When an O atom (bonded to 1 Ga and 3 Zn; 3.91 Å from the defect) at interstitial H (charge -1; as a hydroxyl; nearest metals Zn at 2.4 Å, Zn at 2.5 Å, Ga at 2.6 Å, Zn at 2.7 Å and Ga at 3.2 Å) in amorphous Ga-Zn mixed oxide with a molar Ga-to-Zn ratio of 1:2 is calculated with r²SCAN (remark: not checked against measurements; a learned potential made the glass; the structure isn't a minimum in HSE06; metals trap two of the electrons, and in HSE06 such forms are almost never as stable as charge +1; includes a lasting rearrangement of the glass; without the cell's charged background, about 0.2 eV higher per unit of positive charge; with the core hole its sign may differ), the initial-state contribution to the O 1s binding energy shift from the average over O atoms in the defect-free film is 0.80 eV and the initial-state chemical shift of the O 1s XPS binding energy from the same atom's defect-free value is 0.58 eV.